Simulation summary

compound; symmetry; case; functional; remark; result; experiment
(110) Ca3BN3 surface; P4/mmm, no. 123; thickness t = 5.0 Å; HSE06@PBE; -; electron affinity 1.76 eV; -
GdPt3; -; (111) slab, thickness ~9 Å, Zr replacing the outermost Gd atoms; GGA-PBEsol; -; "density of states within about 0.2 eV of the Fermi level 0.928 states/eV per atom; spin polarisation near the Fermi level -1.63 %; largest spin moment on one atom 6.899 μB"; -
MoReS2Te2; Imm2; -; r²SCAN; -; "lattice constant a 7.034 Å; lattice constant b 7.364 Å; lattice constant c 10.28 Å"; -
CoAl6; I4/mmm; (100) surface, 4.2 Å film; EAM (force field); -; surface energy 1.25 J/m2; -
(001) PtCuAl2 surface; P2_1, no. 4; thickness t = 14.5 Å; AM05; -; density of states within about 0.2 eV of the Fermi level 0.288 states/eV per atom; -
C15 HfV2; Fd-3m, no. 227; tantalum incorporated on the hafnium sublattice (Ta_Hf), site fraction 1/8; r²SCAN; -; density of states within about 0.4 eV of the Fermi level 2.003 states/eV per atom; -
(100) NaYZnN2 surface; I4mm, no. 107; thickness t = 3.5 Å; GGA-PBE; -; computed band gap 0.00 eV; -
Fe2CoNi; P4/mmm, no. 123; -; DFT-LDA; -; "spin polarisation near the Fermi level -55.10 %; largest spin moment on one atom 2.525 μB"; -
(10-10) hcp Al surface; -; thickness t = 7.4 Å; PW91; -; computed band gap 0.00 eV; bulk Al (Fm-3m): band gap = 0 eV (a metal, no gap)
(11-20) BaSrO2 surface; R-3m, no. 166; thickness t = 7.6 Å; HSE06@PBE; -; ionization energy 4.10 eV; -
(001) Nb3Au2 surface; I4/mmm, no. 139; thickness t = 22.7 Å; GGA-PBEsol; -; surface energy 1.77 J/m2; -
RuPdSi4; R-3m; -; GGA-PBE; -; density of states within about 0.4 eV of the Fermi level 0.364 states/eV per atom; -
(010) ZrTiSi4 surface; Amm2, no. 38; thickness t = 9.0 Å; PET-OMAD-S (machine-learned potential); -; surface energy 2.00 J/m2; -
TiIrSi2; -; (010) slab, approximately 9 Å thick, indexed in the ordered unit cell, with Al on the outermost Si sites; GGA-PBEsol; -; density of states within about 0.2 eV of the Fermi level 0.823 states/eV per atom; -
Hf3WAl2C2; P3m1; B substituting for C (next to 3 Hf and 3 W), 1 in 8; GGA-PBEsol; -; substitution energy 0.23 eV; -
GeCSi6; R3; -; PET-OMAD-S (machine-learned potential); -; volume 15.6 Å³/atom; -
HfZrO4; P-4m2, no. 115; neutral missing zirconium atom (v_Zr), biaxially strained by -0.75% in the (001) plane, cell of 24 atoms; GGA-PBEsol; -; "net spin moment of the cell 4 μB; largest spin moment on one atom 0.516 μB"; -
Ga2AsSb; P3m1, no. 156; neutral antimony antisite on the gallium site (Sb_Ga) (next to 1 As and 3 Sb), supercell size: 36 atoms; mBJ; doubtful: the moment doesn't fit the electron count, so bands are partly filled on this k-mesh; computed gap between filled and empty levels 0.000 eV; -
AlGaZnO4; R3m, no. 160; nitrogen incorporated on the oxygen sublattice (N_O) (next to 3 Ga), with 25% nitrogen; HSE; -; "computed widest gap near the Fermi level 1.466 eV; computed gap between filled and empty levels 1.027 eV; net spin moment of the cell 1 μB; largest spin moment on one atom 0.572 μB"; -
Ge4S2TeSe; Pm, no. 6; -; rVV10; doubtful; mean electron mass 0.25 m_e; -
In2GaAs3; P3m1, no. 156; neutral interstitial hydrogen atom (H_i), 24-atom supercell, referenced to the pure elements; r²SCAN; doubtful; defect formation energy 1.36 eV; -
LaAgOS; P4/nmm; (100) surface, 8.1 Å film; HSE06@PBE; -; ionization energy 4.73 eV; -
(110) CaHF surface; F-43m, no. 216; thickness t = 5.8 Å; SevenNet-l3i5 (machine-learned potential); -; surface energy 0.54 J/m2; -
(11-20) TiP-type ZrAs surface; -; thickness t = 7.6 Å; r²SCAN; doubtful: it includes the strain energy of another functional's geometry; surface energy 1.50 J/m2; -
Li6TeO6; R-3; -; HSE06@PBE; -; computed band gap 4.35 eV; -
Ba2Sn; Pnma; (010) surface, 11.4 Å film; DFT-LDA; -; ionization energy 1.55 eV; -
LiCoF4; P21/c; (010) surface, 4.8 Å film; HSE; not the ground state; ionization energy 10.31 eV; -
(010) LaTaO4 surface; P2/c, no. 13; thickness t = 5.7 Å; GGA-PBEsol; -; surface energy 0.60 J/m2; -
SrCdF4; P4/mmm, no. 123; -; vdW-DF; doubtful: the cell and its end members may not have kept one structure; energy of mixing from CdF2 and SrF2 in the Fm-3m structure 19.04 meV/atom; -
HfZrGe2O8; C2; neutral Hf-on-Ge antisite (site 2 of 2), 24-atom cell, from the pure elements; LAK; doubtful: it includes the strain energy of another functional's geometry; defect formation energy -5.23 eV; -
Sn2Pt2Se5S3; -; isolated sheet; GGA-PBEsol; doubtful; electron affinity 4.71 eV; -
In3Ga9TeSe2S9; P31m, no. 157; -; PBE+D3(BJ); -; energy of formation -0.61 eV/atom; -